Computed values

## near-interfacial V_O in an amorphous La₂O₃/SiO₂ bilayer, both layers amorphous, layer: amorphous La₂O₃, distance from interface 2: 4.0 Å, bonded atoms: 4 La
HSE results
remark: one site in one model; a metastable level; the glass itself may hold the carrier; not converged with the cell's size; this method missed its lab check
+1/0 trap level above the valence band edge of amorphous La₂O₃: 3.86 eV
energy from the +1/0 transition level up to the amorphous La₂O₃ CBM: 0.87 eV
+1/0 trap level above the valence band edge of amorphous SiO₂: 5.95 eV
energy from the +1/0 transition level up to the amorphous SiO₂ CBM: 1.52 eV